DFT-HSE06 predicts that a Te_{Ga} center in a-InGaZnO (atomic ratio In:Ga:Zn:O = 14.3:14.3:14.3:57.1) (remark: this method missed its lab check; a learned potential made the glass; often inside a band) has a standard deviation over sites of the vertical level above valence band (charge +2 to +3) of 0.28 eV and a standard deviation over sites of the vertical level above valence band (charge +1 to +2) of 0.18 eV. DFT-HSE06 predicts that holes trapped by the film itself in amorphous HfAl2O5 (remark: this method missed its lab check; a learned potential made the glass) has a standard deviation over sites of the vertical level above valence band (charge +2 to +1) of 0.21 eV and a standard deviation over sites of the vertical level above valence band (charge +1 to 0) of 0.40 eV. DFT-HSE06 gives a Mn_{Si} center in a-SiO (atomic ratio Si:O = 33.3:66.7) (remark: this method missed its lab check; a learned potential made the glass; HSE06 spreads holes too much in silica) a standard deviation over sites of the vertical level above valence band (charge +1 to 0) of 0.23 eV, a standard deviation over sites of the vertical level above valence band (charge 0 to -1) of 0.17 eV, a standard deviation over sites of the vertical level above valence band (charge -1 to 0) of 0.24 eV and a standard deviation over sites of the vertical level above valence band (charge -2 to -1) of 0.33 eV. DFT-HSE06 predicts that Si on Hf's site in amorphous La2Hf2O7 (remark: this method missed its lab check; a learned potential made the glass) has a standard deviation over sites of the vertical level above valence band (charge -2 to -1) of 0.27 eV.